First-principles data

AlMe2(OiPr) adsorbed on amorphous SiO2 with 4.1 OH per nm², non-dissociative adsorption, θ = 0.69 nm⁻²
functional: RPBE-D3//r2SCAN+rVV10
remark: the same calculation in r2SCAN+rVV10 missed its lab check; one small patch, and a learned potential made the glass; counts from the monomer, though the vapour can be largely dimers; the surface is metastable, as it has a lower form; at best metastable, as a reacted form is lower in r2SCAN+rVV10
E_ads (negative for stable adsorption): -1.48 eV